Simulation summary

1. 4H-SiC [P63mc, No. 186], point defect Li_Si, 4H polytype, quasi-cubic (k) Si site, neutral, 3 unpaired electrons, 1e20 defects/cm³, averaged over directions: HSE06 (partly with r2SCAN force constants) + T-matrix and Boltzmann transport (remark: the same calculation in r2SCAN missed its lab check; leaves out scattering by the defect's spin or reorientation; the change in the bonds probably reaches beyond the atoms calculated; from a small supercell, whose images affect the defect strongly) decrease in the lattice contribution to the thermal conductivity at 300 K 59 %, additional thermal resistivity at 300 K 3.1 m K/kW